Crystal, Space group, Case, Functional, Remark, Result
C-type dysprosium sesquioxide, -, "(110) slab, Dy-terminated, with Dy2O6, Dy, DyO2, O, 2 Dy, O, DyO2 and Dy3O6 beneath, from the bulk band edges", hybrid DFT (HSE06), 4f levels left out, electron affinity (EA) 0.30 eV
PuGa2, P6/mmm, "(0001) slab, Pu-terminated, with 2 Ga beneath and, on the other side, terminated by 2 Ga, with Pu beneath", DFT (r2SCAN), -, γ_avg 1.07 J/m2; mean direction-averaged surface stress (tensile positive) 0.8 N/m
Heusler Ru2MnGa, Fm-3m, "neutral gallium vacancy, Ga-rich chemical potentials", DFT (r2SCAN), ends as Ru on Ga's site beside a vacancy of Ru, E_form 3.73 eV
cubic perovskite barium zirconium oxide, -, "oxygen vacancy, in the growth limit that most favours this defect", r2SCAN with HSE06 band edges, further charges may be stable, E_form at the VBM (q = +2) -6.58 eV; E_form at the VBM (q = +1) -3.21 eV; E_form at the VBM (q = 0) 1.06 eV
Li2ZnSnSe4, Pc, Sn vacancy, r2SCAN with HSE06 band edges, -, emission FWHM at room temperature for electron capture in charge state +1 0.44 eV
Sr3Ir4In4, I-43m, "(100) slab, terminated by 2 In, with 2 Ir beneath", DFT (r2SCAN), -, electron work function 4.06 eV
Li2SeO4·H2O, P21, "(20-1) surface, ending in 2 H (out of O2H2) over O (out of O2H2), O, LiO, LiSe, H2O (out of O2H2), 2 O, 2 O (out of O2H2) and LiSe", DFT (r2SCAN), -, calculated surface band gap 4.70 eV
β-Ga2O3, C2/m, Li on Ga's site next to a vacancy of O, hybrid DFT (HSE06), -, pair binding energy (positive = bound) for Fermi level at the host's own trapped hole's level 0.34 eV; pair binding energy (positive = bound) for Fermi energy at mid-gap 2.52 eV; pair binding energy (positive = bound) for Fermi energy at the conduction band edge 0.90 eV; pair binding energy (positive = bound) for neutral pair from neutral constituents 5.07 eV
Ba3ZrS5, I4/mcm, "(110) slab, terminated by half a plane of Ba2S2, with BaS2 beneath, from the bulk band edges", r2SCAN+rVV10, -, electron affinity (EA) 2.79 eV
GeBr2F10, P21/c, "(001) slab, terminated by half a plane of F, with half a plane of F, Br, F, F, half a plane of F, F, Ge, F, half a plane of F and F beneath", r2SCAN+rVV10, -, tensile surface stress τ averaged over in-plane directions 0.1 N/m
zinc blende gallium monophosphide, -, magnesium–cadmium defect pair (Mg_Ga–Cd_Ga), DFT (r2SCAN), -, (1−/2−) double acceptor level above the valence band 0.37 eV
HfO2, P21/c, "H migration by the interstitial mechanism, monoclinic, charge -1", hybrid DFT (HSE06), The r2SCAN search in the smaller supercell gave a path whose top lies 0.5 eV above this path's highest saddle in that same cell, ΔEm for migration in the (1 0 0) plane 1.63 eV